Q: What does r2SCAN+rVV10 give for C10H12CuN8O (P-1)?
A: The unsigned quadrupole coupling constant (QCC) of O is 8.78 MHz and the max. NQR freq. (O) is 2.45 MHz.

Task: estimate the r2SCAN meta-GGA result for Lu2O6S (C2/c).
Answer: unsigned quadrupole coupling constant (QCC) of S 1.97 MHz and max. NQR freq. (S) 0.995 MHz

Q: What does r2SCAN+U give for VZnSF5 (P-1)?
A: The unsigned quadrupole coupling constant (QCC) of S is 28.8 MHz and the max. NQR freq. (S) is 15.9 MHz.

Q: What does r2SCAN meta-GGA give for Al3Pd2NiSc3 (P-62m)?
A: The unsigned quadrupole coupling constant (QCC) of Ni is 10.2 MHz, the max. NQR freq. (Ni) is 5.08 MHz, the zz component of the Pd electric-field-gradient tensor in its principal axis system is 13.1 ×10²¹ V/m², the electric field gradient asymmetry η at the palladium nucleus is 0.00, the unsigned quadrupole coupling constant (QCC) of Pd is 208 MHz and the max. NQR freq. (Pd) is 62.5 MHz.

Q: What does r2SCAN meta-GGA give for La2MgZnS5 (Cmc21)?
A: The unsigned quadrupole coupling constant (QCC) of Zn is 17.7 MHz and the max. NQR freq. (Zn) is 5.28 MHz.

Q: What does r2SCAN meta-GGA give for LaSrON (R3m)?
A: The unsigned quadrupole coupling constant (QCC) of La is 41.0 MHz, the max. NQR freq. (La) is 8.79 MHz, the zz component of the O electric-field-gradient tensor in its principal axis system is -0.53 ×10²¹ V/m², the electric field gradient asymmetry η at the oxygen nucleus is 0.00, the unsigned quadrupole coupling constant (QCC) of O is 0.325 MHz and the max. NQR freq. (O) is 0.098 MHz.

Task: estimate the r2SCAN meta-GGA result for CsTi2P3O10F4 (P2/c).
Answer: unsigned quadrupole coupling constant (QCC) of Ti 4.48 MHz and max. NQR freq. (Ti) 0.881 MHz

Task: estimate the r2SCAN+rVV10 result for BiRbGe2Cl8 (P-1).
Answer: unsigned quadrupole coupling constant (QCC) of Bi 181 MHz, max. NQR freq. (Bi) 28.7 MHz, zz component of the Ge electric-field-gradient tensor in its principal axis system -12.1 ×10²¹ V/m², electric field gradient asymmetry η at the germanium nucleus 0.43, unsigned quadrupole coupling constant (QCC) of Ge 57.4 MHz and max. NQR freq. (Ge) 9.43 MHz

Task: estimate the r2SCAN meta-GGA result for MgNiIn2 (Cmcm).
Answer: unsigned quadrupole coupling constant (QCC) of Ni 3.14 MHz, max. NQR freq. (Ni) 1.63 MHz, zz component of the In electric-field-gradient tensor in its principal axis system 6.46 ×10²¹ V/m², electric field gradient asymmetry η at the indium nucleus 0.50, unsigned quadrupole coupling constant (QCC) of In 121 MHz and max. NQR freq. (In) 19.7 MHz

Task: estimate the r2SCAN+U+rVV10 result for CrCs2Br2Cl2 (Cmce).
Answer: unsigned quadrupole coupling constant (QCC) of Cr 15.0 MHz, max. NQR freq. (Cr) 7.50 MHz, zz component of the Br electric-field-gradient tensor in its principal axis system 16.4 ×10²¹ V/m², electric field gradient asymmetry η at the bromine nucleus 0.17, unsigned quadrupole coupling constant (QCC) of Br 122 MHz and max. NQR freq. (Br) 61.4 MHz

Task: estimate the r2SCAN+U+rVV10 result for AuCuRbCl6 (P1).
Answer: unsigned quadrupole coupling constant (QCC) of Cu 59.6 MHz and max. NQR freq. (Cu) 30.0 MHz

Q: What does r2SCAN meta-GGA give for Ni2Rh2GeSi (P4mm)?
A: The unsigned quadrupole coupling constant (QCC) of Ge is 19.6 MHz, the max. NQR freq. (Ge) is 3.27 MHz, the zz component of the Si electric-field-gradient tensor in its principal axis system is -2.14 ×10²¹ V/m² and the electric field gradient asymmetry η at the silicon nucleus is 0.00.

Q: What does r2SCAN+rVV10 give for YbKAsS4 (P2_1/m)?
A: The unsigned quadrupole coupling constant (QCC) of As is 5.42 MHz and the max. NQR freq. (As) is 2.71 MHz.

Task: estimate the r2SCAN+rVV10 result for AuKCs2O2 (P4_2/mnm).
Answer: unsigned quadrupole coupling constant (QCC) of K 12.5 MHz, max. NQR freq. (K) 6.31 MHz, zz component of the O electric-field-gradient tensor in its principal axis system 10.6 ×10²¹ V/m², electric field gradient asymmetry η at the oxygen nucleus 0.14, unsigned quadrupole coupling constant (QCC) of O 6.55 MHz and max. NQR freq. (O) 1.96 MHz

Task: estimate the r2SCAN meta-GGA result for HfB (Cmcm).
Answer: unsigned quadrupole coupling constant (QCC) of B 0.343 MHz and max. NQR freq. (B) 0.176 MHz

Task: estimate the r2SCAN+rVV10 result for ordered BaBr0.5Cl1.5 (P-4m2).
Answer: unsigned quadrupole coupling constant (QCC) of Br 5.99 MHz and max. NQR freq. (Br) 3.00 MHz

Task: estimate the r2SCAN+rVV10 result for Pd2CuTe6 (P-31m).
Answer: unsigned quadrupole coupling constant (QCC) of Pd 25.2 MHz, max. NQR freq. (Pd) 7.56 MHz, zz component of the Te electric-field-gradient tensor in its principal axis system 12.0 ×10²¹ V/m² and electric field gradient asymmetry η at the tellurium nucleus 0.40

Q: What does r2SCAN meta-GGA give for CaZrIrO6 (P-31c)?
A: The unsigned quadrupole coupling constant (QCC) of Zr is 26.9 MHz, the max. NQR freq. (Zr) is 8.08 MHz, the zz component of the O electric-field-gradient tensor in its principal axis system is 7.48 ×10²¹ V/m², the electric field gradient asymmetry η at the oxygen nucleus is 0.15, the unsigned quadrupole coupling constant (QCC) of O is 4.63 MHz and the max. NQR freq. (O) is 1.38 MHz.

Task: estimate the r2SCAN meta-GGA result for Au3Ni2Hf3 (P-62m).
Answer: unsigned quadrupole coupling constant (QCC) of Ni 19.5 MHz and max. NQR freq. (Ni) 9.76 MHz

Q: What does r2SCAN+rVV10 give for YHBrCl (R3m)?
A: The unsigned quadrupole coupling constant (QCC) of Cl is 0.887 MHz and the max. NQR freq. (Cl) is 0.444 MHz.

Q: What does r2SCAN+U give for SrCoF6 (C2/m)?
A: The unsigned quadrupole coupling constant (QCC) of Co is 135 MHz and the max. NQR freq. (Co) is 27.3 MHz.

Q: What does r2SCAN meta-GGA give for ZrMg2S4 (Cmcm)?
A: The unsigned quadrupole coupling constant (QCC) of Zr is 38.6 MHz and the max. NQR freq. (Zr) is 10.3 MHz.

Task: estimate the r2SCAN meta-GGA result for GaCu4Ba2Ge3 (P-4m2).
Answer: unsigned quadrupole coupling constant (QCC) of Ga 24.4 MHz and max. NQR freq. (Ga) 12.2 MHz

Task: estimate the r2SCAN+rVV10 result for Sc4Bi3 (I-43d).
Answer: unsigned quadrupole coupling constant (QCC) of Bi 72.9 MHz and max. NQR freq. (Bi) 12.1 MHz